DFT results

Formula, Symmetry, Case, Functional, Remark, Result
Al(CH₃)F₂ on Al/Ir-terminated IrAl(110), -, -, r²SCAN+rVV10//rev-vdW-DF2, the same calculation in rev-vdW-DF2 missed its lab check on binding energies, harmonic free energy of adsorption at 10 Pa (200 °C) -0.94 eV; harmonic free energy of adsorption at 10 Pa (300 °C) -0.66 eV; harmonic free energy of adsorption at 10 Pa (400 °C) -0.39 eV
AlSb, F4̄3m, "Na atom occupying an Al lattice site, in the growth that favours it most, with chemical potentials relative to the elements of -0.88 eV for Na and -0.48 eV for Al", r²SCAN+rVV10 with HSE06 band edges, the defect may not keep this charge in a larger cell; not checked against measurements, formation energy with Fermi level at valence band top (charge +1) 2.65 eV
non-crystalline SiO₂ carrying 4.1 OH per nm² of surface, -, "N atom (bonded to 2 C and Zr; one of 3 alike) of intact adsorbed Zr(NMe2)4, coverage 0.69 per nm²", HSE06 ΔSCF on r²SCAN+rVV10 geometries, "not checked against measurements; one small patch, and a learned potential made the glass; the surface is metastable, as it has a lower form; at best metastable, as a reacted form is lower", core-level N 1s binding-energy shift (relative to N bonded to 2 C and Zr in gaseous Zr(NMe2)4) -0.06 eV
intermediate in the aqueous cleavage of the Si-O bond of Si(OH)3-OSi(OH)3 (a cluster model of SiO2) by acid hydrolysis with H3O⁺, -, "3 further explicit waters, etchant at 1 mol/L, associative path; at this point: adduct", B3LYP-D4/C-PCM, -, Si-O distance (bond to the leaving group) 1.910 Å
Pt_Se defect in a free-standing 2H-MoSe₂ monolayer, -, -, hybrid DFT (HSE06), depends on the cell's size; such values missed their lab check, transition level above valence band (+1/0) -0.21 eV; transition level below conduction band (+1/0) 2.19 eV; transition level relative to the vacuum level (+1/0) -5.94 eV
"gallium zinc oxide (amorphous, 1 Ga per 1 Zn)", -, "Zn atom (bonded to 4 O; 3.68 Å from the defect) at an O vacancy holding two H (charge 0; as two H on metals; the missing O was bonded to 2 Ga and 2 Zn; nearest metals Ga at 1.9 Å, Zn at 2.3 Å, Zn at 2.7 Å, Zn at 3.0 Å and Ga at 3.0 Å)", DFT (r2SCAN), "such values missed their lab check; a learned potential made the glass; the sign means little, as η is near 1", quadrupole coupling C_Q of ⁶⁷Zn 14.5 MHz; field-gradient asymmetry η 0.93
Y-substituted Ga₀.₇₅Sc₀.₂₅N in the rocksalt structure (Y cation-site fraction 4.17%), -, "stress-free, one quasi-random Ga34Sc12Y2N48 cell", DFT-LDA, the same calculation in r2SCAN+rVV10 missed its lab check, energy relative to the wurtzite phase 410.3 meV per formula unit
a-InGaZnO₄ at a low density of 5.53 g/cm³, -, "O atom (bonded to 2 In and 1 Zn; 3.95 Å from the defect) at an O vacancy holding two H (charge +2; as one H on metal and a hydroxyl; the missing O was bonded to 2 In and 1 Zn; nearest metals In at 2.1 Å, In at 2.1 Å, Zn at 2.6 Å, Zn at 3.6 Å and Zn at 3.6 Å)", DFT (r2SCAN), such values missed their lab check; a learned potential made the glass, quadrupole coupling C_Q of ¹⁷O 5.04 MHz; field-gradient asymmetry η 0.50
t-phase ZrO₂ (space group P42/nmc) with 12.5 cation% Sn, -, "stress-free, one quasi-random Zr28Sn4O64 cell", DFT (r2SCAN), not checked against measurements, shortest edge of the pseudocubic cell 5.094 Å; middle edge of the pseudocubic cell 5.107 Å; longest edge of the pseudocubic cell 5.286 Å
pristine (111) facet of Au, -, "ordered monolayer of the thiol C4H10S (R-SH → RS* + ½ H2, R = butyl), 5.49 molecules per nm², 2 per cell", rev-vdW-DF2, this kind of calculation missed its lab check; without the metal adatoms that real thiolates bind; such tilts were far too large; without the herringbone reconstruction, mean tilt of the tails from the surface normal 20.5 degrees
gaseous TiClBr2, -, name: dibromochlorotitanium, PBE0-D3(BJ)//ωB97X-D3(BJ), -, vertical ionization energy 9.00 eV
Ni(CH₂CHCH₂)* → Ni* + CH₂CHCH₂* step on aluminum/nickel-terminated NiAl(110), -, -, rev-vdW-DF2, this method missed its lab check, activation barrier from the adsorbed reactant 1.26 eV